- Ba2SnGeS4, isolated sheet: HSE06@PBE calculated Eg (direct) 0.832 eV
- In6As5N [No. 157], +1.2% (0001) biaxial strain: DFT-LDA atomic volume 25 Å³ per atom